Simulation summary

We ran GAM on MoPd6Zn (P4/mmm) and found that its density of states within about 0.4 eV of the Fermi level is 0.651 states/eV per atom.
When a neutral Al vacancy in orthorhombic zirconium aluminum oxide (Zr3AlO) (Cmcm, no. 63) (simulation box of 30 atoms) is calculated with r2SCAN, the density of states within about 0.4 eV of the Fermi level is 0.605 states/eV per atom.